{"formula": "bare (001) face of TiSi₂ in the C54 structure versus a-SiO₂ with an areal OH density of 4.1 nm⁻²", "case": "initial uptake of tricarbonyl(trimethylenemethane)ruthenium after the inhibitor acetylacetone (enol) (100 Pa; a layer with a one-molecule gap in each cell wherever it stays), p_precursor = 10 Pa", "xc": "transition-state theory on r2SCAN+rVV10 (no better than guessing on published processes)", "remark": "this method missed its lab check on sticking probabilities; first steps on ideal surfaces, not a film's selectivity; one patch of a glass that a learned potential made; the reference surface relaxed to a lower form; the slab has a lower form; this approach missed its lab check on selectivity; uptake on TiSi2(001) is rough", "log10 of the uptake rate ratio, TiSi₂(001) versus SiO₂, 150 °C": 7.6}